First-principles data

Calculations on CuInSn (space group P4/nmm) with PBEsol yield a bulk modulus of 71 GPa.
Calculations on K$_2$RbBiF$_6$ (space group R3) (biaxial ε$_∥$ = +3%, (11$\bar{2}$0) plane) with MACE-MPA-0 (machine-learned potential) yield an energy relative to the unstrained cell of 3.986 meV/atom and a mean in-plane stress, positive in tension of 0.915 GPa.
With rev-vdW-DF2, we obtain for CsKPdSi$_2$ (space group P$\bar{6}$m2) a bulk modulus of 20 GPa.
With DD-PBE0, we obtain for 2H-SnS$_2$ (space group P$\bar{3}$m1) a calculated band gap of 2.26 eV. In the lab, it shows a band gap of 2.22 eV (CdI2 type, single crystal, 300 K, indirect, allowed transitions, optical absorption).